Crystal  Method  Remark  Energy of the substitutional Bi above the most stable state of Bi there [eV]  Energy of the pair of substitutional Bi and a vacancy on Rh sites above the most stable state of Bi there [eV]
bismuth diffusion in bulk face-centered cubic rhodium  GGA-PBEsol  the same calculation in r2SCAN missed its lab check  0.00  1.40